DFT results

Q: What does rev-vdW-DF2 give for the CH2CHC + O → CHCHC + OH reaction with all species adsorbed on Pt(111) (remark: this method missed its lab check)?
A: The activation energy relative to the separately adsorbed reactants is 1.36 eV.

Task: estimate the rev-vdW-DF2 with HSE06 band edges result for a Pd substitutional on Al in ordered Ga0.875Al0.125As in F-43m (ordered alloy, chemical potentials referenced to the elemental phases) (remark: not checked against measurements).
Answer: formation energy with the Fermi level at midgap 2.09 eV and ground-state defect charge for EF − EV = Eg/2 0.00 e

Task: estimate the r2SCAN on HSE06 geometries result for C on Al's site next to Zn on Al's site in α-Al2O3 in R-3c (charge +2, spin 1, about C1 symmetry, nucleus: Zn with 5 O at 1.92 to 2.12 Å, part of the defect, 1.96 Å from the atom with the most spin) (remark: the isotropic part lacks core polarization).
Answer: ⁶⁷Zn isotropic hyperfine interaction A_iso -11.9 MHz and Zn-67 anisotropic HFCC A_dip (A∥ = A_iso + 2A_dip) 3.29 MHz

Task: estimate the HSE06 result for a Pd substitutional on Ga in monoclinic gallium oxide (Ga site surrounded by 6 O atoms averaging 2.00 Å away, m_tot(q = 0) = 1 μB, m_tot(q = -1) = 2 μB) (remark: the host also self-traps holes; such barriers missed their lab check, and real ones can be far lower).
Answer: nonradiative hole capture barrier in the Marcus approximation, charge state -1 before capture 0.70 eV

Q: What does PBE0-D3(BJ)//ωB97X-D3(BJ) give for the gas-phase dissociative ionization e⁻ + Sc(tBu)Cl2 → Sc(tBu)Cl⁺ + Cl + 2 e⁻ (remark: not checked against measurements)?
A: The minimum energy thermochemically required for the reaction at 0 K is 11.03 eV.

Task: estimate the r2SCAN+rVV10//rev-vdW-DF2 result for RuCl4* on Al/Ru-terminated RuAl(110) (remark: the same calculation in rev-vdW-DF2 missed its lab check; may be bound too weakly, as this method favours another spin; the slab's lower magnetic state isn't used).
Answer: ΔE_ads (negative for stable adsorption) -6.32 eV and energy of formation from Ru(s), HCl(g) and H2(g) -4.46 eV

Task: estimate the HSE06 result for Ho-doped polar orthorhombic HfO2 (Pca2₁) with Ho on 12.5% of cation sites and charge-compensating vacancies on 3.12% of O sites (cell and ions relaxed to zero stress, single Hf28Ho4O62 SQS cell) (remark: not checked against measurements).
Answer: lattice parameter a 5.260 Å, b 5.073 Å and unit-cell dimension along the c axis 5.124 Å

Q: What does r2SCAN+rVV10 give for the reaction P-O + H2S → P-SH + H-O of one molecule with one P-O bond in BPSG oxide with atomic ratios B/Si = 3/14 and P/Si = 2/14 (simulation cell Si28B6P4O75) (at one 1.57 Å bond picked for a low transition state and for a low product, with the attacked P bonded to 4 O, and the leaving O to 1 P and 1 Si at an angle of 151° to the bond, before the molecule comes) (remark: the glass is a bond-switching model)?
A: The net Bader charge of the phosphorus atom under attack is 3.77 e and the atoms-in-molecules (AIM) net charge of the leaving oxygen is -1.60 e.